DFT results

Within r2SCAN shifted to the HSE06 gap, LiGa(SeO3)2 (I-42d) is found to have a refractive index in the long-wavelength limit of 1.78, a high-frequency relative permittivity of 3.18, a refractive index at 589 nm of 1.81, a birefringence Δn at long wavelengths of 0.065, a birefringence at 589 nm of 0.069 and a constringence of 40. InRhO3 (Pnma) was studied in r2SCAN shifted to the HSE06 gap, where its refractive index in the long-wavelength limit equals 2.63, its high-frequency relative permittivity equals 6.89, its refractive index at 589 nm equals 2.87, its birefringence Δn at long wavelengths equals 0.022, its birefringence at 589 nm equals 0.088 and its lowest photon energy with direct absorption coefficient α_dir ≥ 1 μm⁻¹ equals 2.47 eV. Within r2SCAN+U shifted to the HSE06 gap, Ce(SO4)(OH) (P2_1/c) is found to have a refractive index in the long-wavelength limit of 1.68, a high-frequency relative permittivity of 2.84, a refractive index at 589 nm of 1.70, a birefringence Δn at long wavelengths of 0.014, a birefringence at 589 nm of 0.015 and a constringence of 79. ZnRhF5 (C2/c) was studied in r2SCAN shifted to the HSE06 gap, where its refractive index in the long-wavelength limit equals 1.70, its high-frequency relative permittivity equals 2.90, its refractive index at 589 nm equals 1.74, its birefringence Δn at long wavelengths equals 0.033, its birefringence at 589 nm equals 0.048 and its constringence equals 26. C12H8ClNO5S (P-1) was studied in r2SCAN+rVV10 shifted to the HSE06 gap, where its refractive index in the long-wavelength limit equals 1.80, its high-frequency relative permittivity equals 3.25, its refractive index at 589 nm equals 1.86, its birefringence Δn at long wavelengths equals 0.331, its birefringence at 589 nm equals 0.377 and its constringence equals 20. Within r2SCAN+rVV10 shifted to the HSE06 gap, Li2Cu2Br5 (P-1) is found to have a refractive index in the long-wavelength limit of 2.81, a high-frequency relative permittivity of 7.87, a birefringence Δn at long wavelengths of 1.589, a birefringence at 589 nm of 1.775, a lowest photon energy with direct absorption coefficient α_dir ≥ 1 μm⁻¹ of 0.75 eV and a calculated optical absorption onset relative to Eg of 0.04 eV. Within r2SCAN+rVV10 shifted to the HSE06 gap, K3SbBr6 (P2_1/c) is found to have a refractive index in the long-wavelength limit of 1.93, a high-frequency relative permittivity of 3.73, a refractive index at 589 nm of 2.02, a birefringence Δn at long wavelengths of 0.011, a birefringence at 589 nm of 0.012 and a constringence of 13. BaGa4O7 (Pmn21) was studied in r2SCAN shifted to the HSE06 gap, where its refractive index in the long-wavelength limit equals 1.76, its high-frequency relative permittivity equals 3.11, its refractive index at 589 nm equals 1.79, its birefringence Δn at long wavelengths equals 0.024, its birefringence at 589 nm equals 0.025 and its constringence equals 40.